Calculated properties

Within DFT (PBEsol), In2LuAlSe5S (P1) is found to have a formation energy of -0.9 eV/atom. Hg2Zn3S4Se (R3m) was studied in DFT (PBEsol), where its formation energy equals -0.5 eV/atom. Within DFT (r2SCAN), TaMoN2 (P321) is found to have a formation energy of -0.8 eV/atom. Ti6N (Cmmm) was studied in MACE-MPA-0 (machine-learned potential), where its formation energy equals -0.5 eV/atom. Within MS1, BaAgAl3 (I4mm) is found to have a formation energy of -0.3 eV/atom. Mo3Cu (Immm) was studied in SG4, where its formation energy equals 0.3 eV/atom. Within hybrid DFT (HSE06), In3GaAs3Sb (Pmm2) is found to have a formation energy of -0.3 eV/atom. Within r²SCAN+rVV10, Ti2Ag4Ni2B (I4/mmm) is found to have a formation energy of 0.3 eV/atom. Within DFT (PBEsol), Nb2PdC (R-3m) is found to have a formation energy of -0.5 eV/atom. BaAlInSe2Te2 (Ama2) was studied in DFT (r2SCAN), where its formation energy equals -1.2 eV/atom. Within DFT (r2SCAN), AgHg2BSe4 (I-4) is found to have a formation energy of -0.2 eV/atom. Within hybrid DFT (HSE06), Mg2TaO3 (C2/m) is found to have a formation energy of -2.0 eV/atom. Within SevenNet-0+D3(BJ) (machine-learned potential), Rb2LiSb (Cmcm) is found to have a formation energy of -0.4 eV/atom. Within rSCAN, In2SbTe (P4/mmm) is found to have a formation energy of -0.2 eV/atom. NaLuAs2O7 (C2) was studied in WC, where its formation energy equals -1.9 eV/atom. La6BiSe12 (R-3) was studied in DFT (PBEsol), where its formation energy equals -1.6 eV/atom. HfZr5Rh4Cu2 (I4mm) was studied in OFR2, where its formation energy equals -0.6 eV/atom. La2GeMoO8 (I-4) was studied in r²SCAN+D3(BJ), where its formation energy equals -2.9 eV/atom. Within RPA@r²SCAN, stannic oxide (SnO2) (Pmn21) (remark: doubtful: it includes the strain energy of another functional's geometry) is found to have a formation energy of -1.8 eV/atom. As measured, SnO2 (rutile, P42/mnm) has a formation enthalpy of -138.8 kcal/mol. Sn2SSeTe2 (R3m) was studied in DFT (LDA) (remark: doubtful: it includes the strain energy of another functional's geometry), where its formation energy equals -0.1 eV/atom. ideal β-cristobalite gallium orthophosphate was studied in optB86b-vdW, where its formation energy equals -2.1 eV/atom. In experiments on GaPO4 (trigonal, P3121), the formation enthalpy is -1413 kJ/mol. SnGe4Si (P3m1) was studied in DFT (PBEsol), where its formation energy equals 0.1 eV/atom. Within PET-OMat-S (machine-learned potential), Sc2RuNi (P4/mmm) is found to have a formation energy of -0.6 eV/atom. Within MACE-MPA-0 (machine-learned potential), MoSi2-type HfPd2 is found to have a formation energy of -0.8 eV/atom. Within hybrid DFT (HSE06), LiNbRhGa (F-43m) is found to have a formation energy of -0.7 eV/atom. Within DFT (PBEsol), Au2Cu2SnBi (I4mm) is found to have a formation energy of 0.0 eV/atom. Within DFT (PBEsol), Ca3CuAg2 (P4/mmm) is found to have a formation energy of -0.2 eV/atom. LuSc2N (R-3m) was studied in MS-PBEl, where its formation energy equals -0.8 eV/atom. ordered Sn0.25Ge0.75 (Imm2) was studied in DFT (LDA) (remark: doubtful: it includes the strain energy of another functional's geometry), where its formation energy equals 0.1 eV/atom. cobalt(II) metaphosphate (CoP2O6) (P-31m) was studied in DFT (PBEsol) (remark: not the ground state), where its formation energy equals -1.8 eV/atom. θ-Al2Cu (I4/mcm) was studied in r²SCAN+rVV10 (remark: doubtful: it includes the strain energy of another functional's geometry), where its formation energy equals -0.2 eV/atom. Experimentally, it has a formation enthalpy of -9.75 kcal/mol (298 K). Within LAK, LiYSe2 (I41/amd) (remark: doubtful: it includes the strain energy of another functional's geometry) is found to have a formation energy of -1.9 eV/atom.